Simulation summary

Cs2TiCl6 (space group Fm-3m), at 4 GPa by TPSS (remark: doubtful) → hole effective mass mh* harmonically averaged over directions 1.524 m₀
HfZrS4 (space group P-3m1), -1.6% uniaxial strain along [1-100] by PBE+D3(BJ) → hole effective mass mh* harmonically averaged over directions 0.617 m₀, strain energy Es 2.450 meV per atom, applied uniaxial stress (σ > 0 for tension) -2.197 GPa
Al2 As5 Ga4 P1 (space group P3m1, No. 156) by PBEsol → hole effective mass mh* harmonically averaged over directions 0.161 m₀
N4 Pb1 Si2 (space group Pm, No. 6) by GFN1-xTB (tight binding) (remark: doubtful) → hole effective mass mh* harmonically averaged over directions 2.912 m₀
NaLiBi2O6 (space group R32) by PBEsol (remark: doubtful) → hole effective mass mh* harmonically averaged over directions 3.354 m₀
Al1 In1 O3 (space group R3m, No. 160), biaxially strained by -3% in the (11-20) plane, cell otherwise fixed by PBEsol (remark: doubtful) → hole effective mass mh* harmonically averaged over directions 1.556 m₀
4H-SiC by LDA → hole effective mass mh* harmonically averaged over directions 0.645 m₀; vs measured: hole mass = 1 m_e (4H, 300 K)
Al2 O6 Sc1 Y1 (space group P2₁/c, No. 14), external pressure of 7.5 GPa by r2SCAN → hole effective mass mh* harmonically averaged over directions 1.181 m₀
HgBe3S3Se (space group P3m1) by PBEsol → hole effective mass mh* harmonically averaged over directions 0.608 m₀, isotropic shear modulus μ (Hill approximation) 41.68 GPa, modulus of elasticity (Hill average) 106.2 GPa, C11 125.1 GPa, C12 47.36 GPa
B12 C2 Ge1 (space group Cm, No. 8), under uniaxial strain of +1.2% in the [001] direction by PBEsol (remark: doubtful) → hole effective mass mh* harmonically averaged over directions 0.678 m₀
NaCuS (space group P4/nmm), +3% biaxial strain in the (001) plane, other dimensions held by LDA (remark: doubtful: the gap is so narrow that the bands may be inverted) → hole effective mass mh* harmonically averaged over directions 0.224 m₀
α-cristobalite SiO₂ (space group P4₁2₁2, No. 92), shear strain of +2.25% between the [110] and [001] directions by PBEsol → hole effective mass mh* harmonically averaged over directions 1.786 m₀, strain energy Es 1.681 meV per atom, tangential stress 1.600 GPa